Simulation summary

Calculations on an O atom (bonded to 2 In and 2 Ga; 3.98 Å from the defect) at an O vacancy holding one H (charge -1; as H on metal; the missing O was bonded to 3 In and 1 Ga; nearest metals Ga at 1.6 Å, In at 1.7 Å, In at 2.3 Å, In at 2.5 Å and Ga at 3.7 Å) in amorphous InGaZnO_x (In/Ga/Zn molar ratio 3/2/1) with LAK on r2SCAN geometries (remark: such values missed their lab check; a learned potential made the glass; it may ionize in a larger cell; metals trap two of the electrons, and in HSE06 such forms are almost never as stable as charge +1) yield a ¹⁷O quadrupolar coupling constant C_Q of 2.58 MHz. Calculations on the reaction Rh(cod)(Cp)* + O* → Rh(cyclo[CH2CH2CHCHCH2CHCHCH])(Cp)* + OH* on Rh(211) (cod: 1,5-cyclooctadiene) with rev-vdW-DF2 (remark: this method missed its lab check) yield an E_TS − E_IS, with the reactants adsorbed separately as the initial state of 1.24 eV.